First-principles data

Crystal & Space group & System & Functional & Remark & Total magnetic moment per atom [μB/atom] \\
\hline
VPt$_{3}$S$_{4}$Se$_{4}$ & Pm & freestanding sheet, 1L nanosheet & vdW-DF & - & 0.1 \\
Mg$_{2}$TiAu$_{3}$(110) slab & P4/mmm & film thickness 8.9 Å & HSE06 & - & 0.2 \\
Fe$_{2}$CoNi$_{3}$ & Cmmm & - & WC & - & 1.5 \\
V2FePt3 & Cmmm & (010) surface, 22.6 Å film & PBEsol & not the ground state; doubtful & 0.2 \\
LiCrBr4 & P2/m & sheet, 3 layers & HSE06 & - & 0.5 \\
SmSeO$_{3}$Cl & Pnma & - & HSE06 & - & 0.8 \\
MgVO$_{3}$(110) slab & Cmcm & film thickness 9.3 Å & N12-SX & - & 0.2 \\
Mn6BSi2 & P-62m & - & r2SCAN & - & 2.0 \\
U2PN2 & P-3m1 & - & TASK & - & 0.6 \\
WCo4Al & P-3m1 & - & HISS & - & 1.3 \\
Rb$_{2}$P$_{2}$MnS$_{6}$(010) slab & P2$_{1}$/c & film thickness 6.1 Å & HSE06 & - & 0.5 \\
MnFe2Pt & I4/mmm & - & PBEsol+SOC & not the ground state & 2.2 \\
HfCrSi(100) slab & Pnma & film thickness 13.3 Å & PBEsol & - & 0.2 \\
Ni$_{8}$In & I4/mmm & - & r2SCAN & - & 0.5 \\
Mn$_{2}$Ga$_{2}$AlIn & Amm2 & - & AM05 & - & 0.5 \\
Fe$_{2}$Pd$_{7}$(010) slab & Fmmm & film thickness 11.3 Å & HSEsol & - & 1.1 \\
NpNi$_{2}$Ge$_{2}$(100) slab & I4/mmm & film thickness 8.0 Å & PBEsol & not the ground state & 0.8 \\
V$_{4}$CuTe$_{8}$(001) slab & F$\bar{4}$3m & film thickness 10.7 Å & HSE06 & - & 0.5 \\
BaIrPtO$_{6}$(11$\bar{2}$0) slab & P312 & film thickness 7.9 Å & optB88-vdW & - & 0.1 \\
RbGdTe$_{4}$ & P4/nbm & - & r2SCAN & - & 1.2 \\
MnPtSe$_{2}$S$_{2}$ & P2/m & - & PBE0-1/3 & not the ground state & 0.5 \\
KGdTe$_{2}$ & R$\bar{3}$m & - & HSE06 & - & 1.8 \\
KMnF$_{4}$(010) slab & P2$_{1}$/c & film thickness 11.5 Å & BEEF-vdW & - & 0.7 \\
V$_{4}$Fe$_{4}$Ir$_{5}$(100) slab & I4/m & film thickness 9.4 Å & PBEsol & doubtful & 0.4 \\
MnFe$_{3}$Co(010) slab & Imm2 & film thickness 3.5 Å & HSE06 & doubtful: the result may owe much to the strain of another method's geometry & 3.0 \\
PdNi$_{6}$ & R$\bar{3}$m & - & mBEEF & - & 0.7 \\
Rb$_{3}$NiO$_{2}$ & - & slab model of the (100) surface, thickness ≈ 9 Å & MS-B86bl & - & 0.2 \\
CrMnSe$_{4}$ & P2/m & freestanding sheet, layer count 2 & HSE06 & - & 0.9 \\
Pb$_{2}$RuBiO$_{6}$ & - & slab model of the (001) surface, ~8 Å thick, indexed on the ordered crystal's axes & HISS & not the ground state & 0.3 \\
Cs$_{2}$MoOCl$_{5}$(100) slab & I4mm & film thickness 3.6 Å & LDA & - & 0.1 \\
Co2PdNi & P-6m2 & (11-20) surface, 5.1 Å film & PBEsol & - & 1.1 \\